Simulation summary

Task: estimate the DD-RSH-CAM result for O-site Se in α-quartz silicon dioxide (P3221).
Answer: nearest-neighbor Se-Si distance (charge state -2) 2.17 Å and displacement of Se from the lattice site in charge state -2 0.75 Å

Task: estimate the DD-RSH-CAM result for N-site Se in α-silicon nitride (6c Wyckoff site, 3 Si neighbors, mean distance 1.73 Å).
Answer: nearest-neighbor Se-Si distance (charge state -4) 2.44 Å and displacement of Se from the lattice site in charge state -4 2.23 Å